- CdZn$_{5}$Se$_{4}$TeS (P3): DFT-PBEsol (remark: doubtful) static dielectric constant κ 10.3
- cubic PdSe$_{2}$, Sb-on-Pd substitution, 1 in every 8 substituted: AM05 (remark: doubtful: it includes the strain energy of another functional's geometry) substitutional energy 1.13 eV